{"formula": "interstitial H in amorphous InGaZnO4", "case": "168-atom sample no. 6", "xc": "HISS", "remark": "a learned potential made the glass; the activation energy is too high, to judge by measurements", "migration energy for long-range transport measured from the global-minimum site, charge state +1 [eV]": 1.38}